crystal; symmetry; theory; largest atomic magnetic moment [Bohr magnetons]; volume magnetization μ0M [T]; absolute DOS spin polarization at EF [%]; energy advantage of parallel spin alignment over the best alternative arrangement [meV per magnetic atom]
Co3 Re4 Ru1; P-6m2; r2SCAN; 1.46; 0.00; 0.00; -12